compound & space group & system & method & remark & A$_{iso}$(¹³⁹La) [MHz] & anisotropic ¹³⁹La hyperfine coupling constant b (A∥ = a + 2b) [MHz] \\
\hline
A-type La$_2$O$_3$ & - & Y$_{\mathrm{La}}$, charge +1, spin 1/2, about C1 symmetry, nucleus: La with 7 O at 2.30 to 2.85 Å, 2.85 Å from the atom with the most spin & r²SCAN on HSE06 geometries & the isotropic part lacks core polarization & -19.8 & 8.26 \\
monoclinic ZrO2 & P21/c & La on Zr's site next to interstitial H, charge -1, spin 1/2, about C1 symmetry, nucleus: La with 7 O at 2.26 to 2.46 Å, part of the defect, 3.61 Å from the atom with the most spin & DD-PBE0 on HSE06 geometries & hardly checked against measurements for such a metal; this charge is never the stable one; the isotropic part lacks core polarization & -3.80 & 0.47 \\
monoclinic HfO$_2$ & P2$_1$/c, no. 14 & Nb$_{\mathrm{Hf}}$–La$_{\mathrm{Hf}}$ center, charge +2, spin 1, about C1 symmetry, nucleus: La with 7 O at 2.31 to 2.43 Å, part of the defect, 4.3 Å from the atom with the most spin & PBEsol on HSE06 geometries & the isotropic part lacks core polarization & 52.5 & 20.3 \\
corundum (Al$_2$O$_3$) & - & La$_{\mathrm{Al}}$–La$_{\mathrm{Al}}$ center, charge +1, spin 1/2, about C1 symmetry, nucleus: La with 10 O at 2.11 to 3.05 Å, part of the defect, 2.64 Å from the atom with the most spin & DD-PBE0 on HSE06 geometries & the isotropic part lacks core polarization & -31.9 & 4.23 \\